Simulation summary

crystal, space group, method, result, experiment
sillenite-type Bi12GeO20, -, HSE06, computed band gap 3.62 eV, band gap 3.25 eV (photoconductivity)
CsMg5H11, "P-421m, no. 113", r2SCAN+rVV10, net magnetic moment 0.00 μB per atom, -
CaGaGeN3, "Cc, no. 9", r2SCAN, bulk modulus 159 GPa, -
Ga7As3O18, "P-1, no. 2", r2SCAN+rVV10, volume 9.9 Å³ per atom, -